{"formula": "In4GaAsSb4", "sg": "R3m", "case": "neutral As interstitial, 30-atom cell, from the pure elements", "xc": "HSE06 hybrid DFT", "remark": "doubtful: it includes the strain energy of another functional's geometry", "defect formation energy [eV]": 2.28}
{"formula": "Sn₃Ba₂S₈", "sg": "#12", "case": "v_{S}⁰ (site 1 of 3), 26-atom supercell, elemental reference states", "xc": "r2SCAN meta-GGA", "defect formation energy [eV]": 1.95}
{"formula": "Y₃MgBa₃Se₈", "sg": "#166", "case": "Seᵢ⁰, 30-atom supercell, elemental reference states", "xc": "HSE06 hybrid DFT", "remark": "doubtful: it includes the strain energy of another functional's geometry", "defect formation energy [eV]": 0.52}
{"formula": "In₂Pd₉La", "sg": "#123", "case": "v_{Pd}⁰ (site 1 of 4), 24-atom supercell, elemental reference states", "xc": "MACE-MPA-0 (machine-learned potential)", "defect formation energy [eV]": 1.22}
{"formula": "WTi₂", "sg": "#139", "case": "v_{W}⁰, supercell size: 27 atoms, chemical potential limit: Ti-rich", "xc": "PET-MAD-S 1.6 (machine-learned potential)", "defect formation energy [eV]": 1.75}
{"formula": "SrHfIr2Al", "sg": "I-4m2", "case": "neutral Ir vacancy, 25-atom cell, from the pure elements", "xc": "HSE06 hybrid DFT", "remark": "doubtful: it includes the strain energy of another functional's geometry", "defect formation energy [eV]": 2.76}
{"formula": "InAg₃Mg₂", "sg": "#65", "case": "v_{Ag}⁰ (next to 6 Ag, 3 In and 5 Mg), 36-atom supercell, elemental reference states", "xc": "DFT (PBEsol)", "defect formation energy [eV]": 0.49}
{"formula": "Pd₁₂Hf₃Ca", "sg": "#123", "case": "v_{Hf}⁰ (site 1 of 2), 32-atom supercell, elemental reference states", "xc": "PET-MAD-S 1.6 (machine-learned potential)", "defect formation energy [eV]": 4.00}
{"formula": "PtRh₂", "sg": "#139", "case": "v_{Rh}⁰, supercell size: 27 atoms, chemical potential limit: Pt-rich", "xc": "SevenNet-l3i5 (machine-learned potential)", "defect formation energy [eV]": 0.80}
{"formula": "Na2TlBiI6", "sg": "R3", "case": "neutral H interstitial, 30-atom cell, from the pure elements", "xc": "HSE06 hybrid DFT", "defect formation energy [eV]": 1.63}
{"formula": "Al₃In₄As₆Sb", "sg": "#8", "case": "v_{As}⁰ (site 2 of 6), 42-atom supercell, elemental reference states", "xc": "r2SCAN meta-GGA", "defect formation energy [eV]": 3.03}
{"formula": "AlTi₆As₂", "sg": "#157", "case": "Al_{As}⁰, 27-atom supercell, elemental reference states", "xc": "DFT (PBEsol)", "defect formation energy [eV]": 2.33}